DFT results

crystal; system; theory; remark; E_f,eff (300 °C, stoichiometric bulk reference) [eV]
tungsten adatom on the silicon-terminated (001) face of WSi2 in the C11b structure; ideal cut, lowest-energy termination; DFT-PBEsol; "not checked against measurements; its lowest form is W on Si's site plus Si adatom; this ideal face wouldn't be stable in equilibrium; may not be converged with the cell's size"; 1.40
the Ti vacancy on Si/Ti-terminated C54 TiSi2(100); ideal cut, with a the shortest axis and c the longest; RPBE; "not checked against measurements; may depend on the cell's size; may not be converged with the cell's size; this ideal face wouldn't be stable in equilibrium"; -1.13